- BaTe3 in P-421m: PET-OMat-S (machine-learned potential) arithmetic mean of the Voigt and Reuss shear moduli 15.90 GPa, isotropic Young's modulus in the Voigt–Reuss–Hill (VRH) scheme 40.55 GPa, c11 39.59 GPa, c12 28.68 GPa, c13 19.68 GPa, c33 55.72 GPa